DFT results

Hf2Ag in I4/mmm by DFT (r2SCAN) -> density of states within about 0.2 eV of the Fermi energy 0.353 states/eV per atom, average Fermi velocity 5.080 10⁵ m/s